First-principles data

Experiment gives BaO3Ti (P63/mmc) a refractive index of 2.2 (hexagonal, mean index). Experiment gives BaO3Ti (P4mm) an electronic permittivity of 5.76 (square of refractive index). Experiment gives BaO3Ti (tetragonal, P4mm) a size of the birefringence of 0.055 (single crystal, at 589 nm, 298 K). At the r2SCAN shifted to the HSE06 gap level, hexagonal BaO3Ti in P6_3/mmc shows a zero-frequency electronic refractive index of 2.22, an optical dielectric constant of 4.94, an index of refraction at 589 nm of 2.31, an optical anisotropy Δn in the long-wavelength limit of 0.027, a Δn(589 nm) of 0.031 and a constringence of 19.

At the r2SCAN shifted to the HSE06 gap level, SnP2O7 in P21/c shows a zero-frequency electronic refractive index of 1.59, an optical dielectric constant of 2.51, an index of refraction at 589 nm of 1.60, an optical anisotropy Δn in the long-wavelength limit of 0.011, a Δn(589 nm) of 0.011 and a constringence of 71.

According to r2SCAN+U shifted to the HSE06 gap, Mn11O21Ta4 in P-3c1 has a zero-frequency electronic refractive index of 2.08, an optical dielectric constant of 4.32, an index of refraction at 589 nm of 2.14, an optical anisotropy Δn in the long-wavelength limit of 0.027, a Δn(589 nm) of 0.030 and a constringence of 25.

According to r2SCAN shifted to the HSE06 gap, Dy2HoNa3S6 in C2/m has a zero-frequency electronic refractive index of 2.21, an optical dielectric constant of 4.90, an index of refraction at 589 nm of 2.32, an optical anisotropy Δn in the long-wavelength limit of 0.114, a Δn(589 nm) of 0.141 and a constringence of 16.